First-principles data

Formula, Space group, Theory, Result, expt.
pyrochlore Ca2Sb2O7, -, r2SCAN shifted to the HSE06 gap, refractive index n (λ → ∞) 1.90; electronic contribution to the dielectric constant 3.63; optical constant n at 589 nm 1.91; direct absorption edge (α = 1 μm⁻¹) 1.50 eV; computed onset energy in excess of the band gap E_g 0.06 eV; direct absorption edge (α = 10 μm⁻¹) 5.26 eV, -
orthorhombic VZnMg14O16, Pmmm, r2SCAN+U shifted to the HSE06 gap, refractive index n (λ → ∞) 1.75; electronic contribution to the dielectric constant 3.06; optical constant n at 589 nm 1.77; static electronic birefringence 0.013; birefringence at a wavelength of 589 nm 0.016; V_d 53, -
rhombohedral BaCo2As2O8, R-3, r2SCAN+U shifted to the HSE06 gap, refractive index n (λ → ∞) 1.85; electronic contribution to the dielectric constant 3.42; optical constant n at 589 nm 1.88; static electronic birefringence 0.022; birefringence at a wavelength of 589 nm 0.024; V_d 39, -
monoclinic PbSrRb2Cl6, P21/c, r2SCAN shifted to the HSE06 gap+SOC, refractive index n (λ → ∞) 1.73; electronic contribution to the dielectric constant 3.00; optical constant n at 589 nm 1.77; static electronic birefringence 0.008; birefringence at a wavelength of 589 nm 0.009; V_d 26, -
double perovskite ScKRb2F6, Fm-3m, r2SCAN shifted to the HSE06 gap, refractive index n (λ → ∞) 1.44; electronic contribution to the dielectric constant 2.06; optical constant n at 589 nm 1.44; V_d 89; direct absorption edge (α = 1 μm⁻¹) 8.88 eV; computed onset energy in excess of the band gap E_g 0.20 eV, -
monoclinic C4H12Cl4S2Sn, P21/c, r2SCAN+rVV10 shifted to the HSE06 gap, refractive index n (λ → ∞) 1.78; electronic contribution to the dielectric constant 3.18; optical constant n at 589 nm 1.82; static electronic birefringence 0.052; birefringence at a wavelength of 589 nm 0.064; V_d 28, -
rhombohedral CaTiMoP3O12, R3c, r2SCAN+U shifted to the HSE06 gap, refractive index n (λ → ∞) 1.88; electronic contribution to the dielectric constant 3.54; optical constant n at 589 nm 1.63; static electronic birefringence 0.114; birefringence at a wavelength of 589 nm 0.529; direct absorption edge (α = 1 μm⁻¹) 1.47 eV, -
CdI2-type NiO2, -, r2SCAN+U+rVV10 shifted to the HSE06 gap, refractive index n (λ → ∞) 2.98; electronic contribution to the dielectric constant 8.89; optical constant n at 589 nm 3.38; static electronic birefringence 0.666; birefringence at a wavelength of 589 nm 0.822; direct absorption edge (α = 1 μm⁻¹) 2.73 eV, -
C14H8Cl4K2O5, C2/c, r2SCAN+rVV10 shifted to the HSE06 gap, refractive index n (λ → ∞) 1.76; electronic contribution to the dielectric constant 3.09; optical constant n at 589 nm 1.80; static electronic birefringence 0.235; birefringence at a wavelength of 589 nm 0.266; V_d 25, -
monoclinic HfCaSiO5, C2/c, r2SCAN shifted to the HSE06 gap, refractive index n (λ → ∞) 1.79; electronic contribution to the dielectric constant 3.19; optical constant n at 589 nm 1.81; static electronic birefringence 0.052; birefringence at a wavelength of 589 nm 0.056; V_d 55, -
monoclinic GaS2BrO8, C2/m, r2SCAN shifted to the HSE06 gap, refractive index n (λ → ∞) 1.66; electronic contribution to the dielectric constant 2.77; optical constant n at 589 nm 1.69; static electronic birefringence 0.259; birefringence at a wavelength of 589 nm 0.288; V_d 41, -
RbMnI2Br, I4cm, r2SCAN+U+rVV10 shifted to the HSE06 gap, refractive index n (λ → ∞) 1.97; electronic contribution to the dielectric constant 3.87; optical constant n at 589 nm 2.04; static electronic birefringence 0.105; birefringence at a wavelength of 589 nm 0.135; V_d 17, -
monoclinic C10H8N6, P21, r2SCAN+rVV10 shifted to the HSE06 gap, refractive index n (λ → ∞) 1.86; electronic contribution to the dielectric constant 3.47; optical constant n at 589 nm 1.93; static electronic birefringence 0.421; birefringence at a wavelength of 589 nm 0.482; V_d 18, -
monoclinic Nb2O5, C2, r2SCAN shifted to the HSE06 gap, refractive index n (λ → ∞) 2.42; electronic contribution to the dielectric constant 5.87; optical constant n at 589 nm 2.52; static electronic birefringence 0.322; birefringence at a wavelength of 589 nm 0.357; V_d 20, "Nb2O5 (B, C2/c): refractive index 2.64 (at 632.8 nm)"
orthorhombic CoNa2Cl4, Pnma, r2SCAN+U shifted to the HSE06 gap, refractive index n (λ → ∞) 1.61; electronic contribution to the dielectric constant 2.58; optical constant n at 589 nm 1.63; static electronic birefringence 0.019; birefringence at a wavelength of 589 nm 0.021; V_d 42, "refractive index 1.55 (at 589 nm, least principal value)"
hexagonal Nb4BaO11, P6322, r2SCAN shifted to the HSE06 gap, refractive index n (λ → ∞) 2.27; electronic contribution to the dielectric constant 5.16; optical constant n at 589 nm 2.36; static electronic birefringence 0.085; birefringence at a wavelength of 589 nm 0.094; V_d 19, -
monoclinic PuLiBr3, P21/m, r2SCAN+rVV10 shifted to the HSE06 gap, refractive index n (λ → ∞) 2.51; electronic contribution to the dielectric constant 6.30; static electronic birefringence 1.170; birefringence at a wavelength of 589 nm 1.185; direct absorption edge (α = 1 μm⁻¹) 1.17 eV; computed onset energy in excess of the band gap E_g 0.01 eV, -
K2HgUCl6, R3, r2SCAN+U shifted to the HSE06 gap, refractive index n (λ → ∞) 1.63; electronic contribution to the dielectric constant 2.66; optical constant n at 589 nm 1.66; static electronic birefringence 0.010; birefringence at a wavelength of 589 nm 0.014; V_d 28, -
triclinic PdMgLi2F6, P1, r2SCAN shifted to the HSE06 gap, refractive index n (λ → ∞) 1.52; electronic contribution to the dielectric constant 2.30; optical constant n at 589 nm 1.53; static electronic birefringence 0.102; birefringence at a wavelength of 589 nm 0.112; V_d 49, -
trigonal AgCsSiF6, P312, r2SCAN shifted to the HSE06 gap, refractive index n (λ → ∞) 1.40; electronic contribution to the dielectric constant 1.97; optical constant n at 589 nm 1.41; static electronic birefringence 0.004; birefringence at a wavelength of 589 nm 0.004; V_d 90, -
monoclinic HgAg2GeSe3S, Cm, r2SCAN+rVV10 shifted to the HSE06 gap, refractive index n (λ → ∞) 2.97; electronic contribution to the dielectric constant 8.82; optical constant n at 589 nm 3.17; static electronic birefringence 0.179; birefringence at a wavelength of 589 nm 0.341; direct absorption edge (α = 1 μm⁻¹) 0.87 eV, -
AmClF2, Cmcm, r2SCAN shifted to the HSE06 gap, refractive index n (λ → ∞) 1.75; electronic contribution to the dielectric constant 3.07; optical constant n at 589 nm 1.78; static electronic birefringence 0.098; birefringence at a wavelength of 589 nm 0.101; V_d 36, -
hexagonal Cr2CuO4H, P-6m2, r2SCAN+U shifted to the HSE06 gap, refractive index n (λ → ∞) 2.23; electronic contribution to the dielectric constant 4.95; optical constant n at 589 nm 2.32; static electronic birefringence 0.127; birefringence at a wavelength of 589 nm 0.165; V_d 17, -
orthorhombic Bi2Te3, Fmm2, r2SCAN shifted to the HSE06 gap+SOC, refractive index n (λ → ∞) 5.47; electronic contribution to the dielectric constant 29.9; optical constant n at 589 nm 4.36; static electronic birefringence 0.878; birefringence at a wavelength of 589 nm 1.144; direct absorption edge (α = 1 μm⁻¹) 0.29 eV, "Bi2Te3 (R-3m): refractive index 9 (at 15000 nm), electronic permittivity 50 (along c)"